Task: estimate the PBEsol result for a (100)-oriented β-potassium tetrahydridoborate surface (thickness t = 9.3 Å).
Answer: surface energy 0.23 J/m²

Task: estimate the PBEsol result for a (100)-oriented orthorhombic magnesium tin nitride surface (thickness t = 5.9 Å).
Answer: surface energy 1.58 J/m²

Q: What does r2SCAN+SOC give for the (11-20) surface plane of BaSiF₆ (barium silicofluoride) (space group R-3m) (thickness t = 14.4 Å) (remark: doubtful: it includes the strain energy of another functional's geometry)?
A: The surface energy is 0.34 J/m².

Q: What does HSE06 give for the (110) surface of HfZrAg (space group I4mm) (6.8 Å film) (remark: doubtful: it includes the strain energy of another functional's geometry)?
A: The surface energy is 2.00 J/m².

Q: What does PET-OMat-S (machine-learned potential) give for a (110)-oriented MgRhNiIn surface (space group F-43m) (thickness t = 8.8 Å)?
A: The surface energy is 1.18 J/m².

Task: estimate the MACE-MPA-0 (machine-learned potential) result for the (110) surface plane of PtGe₂ (platinum digermanide) (space group Fm-3m) (thickness t = 10.6 Å).
Answer: surface energy 0.79 J/m²

Q: What does HSE06 give for the (100) surface of Ti4CuBi2 (space group I4/mcm) (10.5 Å film) (remark: doubtful: it includes the strain energy of another functional's geometry)?
A: The surface energy is 1.32 J/m².

Q: What does LDA give for a (111)-oriented Pd₂Ni₆N surface (space group Fm-3m) (thickness t = 16.9 Å) (remark: doubtful: it includes the strain energy of another functional's geometry)?
A: The surface energy is 2.22 J/m².

Q: What does HSE06 give for a (001)-oriented Zr₂TiRh₃ surface (space group Immm) (thickness t = 7.3 Å) (remark: doubtful: it includes the strain energy of another functional's geometry)?
A: The surface energy is 1.67 J/m².

Q: What does PET-OMat-S (machine-learned potential) give for a (100)-oriented HfPdCuSi₂ surface (space group I-4m2) (thickness t = 5.6 Å)?
A: The surface energy is 1.72 J/m².

Q: What does MACE-MPA-0+D3(BJ) (machine-learned potential) give for a (11-20)-oriented ordered Cd₀.₇₅Zn₀.₂₅S₀.₅Te₀.₅ surface (space group P3m1) (thickness t = 6.4 Å)?
A: The surface energy is 0.38 J/m².

Q: What does r²SCAN give for a (110)-oriented Cs₂Te₃ surface (space group Cmc2₁) (thickness t = 13.7 Å)?
A: The surface energy is 0.15 J/m².